DFT results

cubic Pb₃CdS₄ (space group Pm3̄m, #221) by DFT-LDA (remark: doubtful: it includes the strain energy of another functional's geometry) => energy of mixing from PbS and CdS in the Fm-3m structure 53.95 meV/atom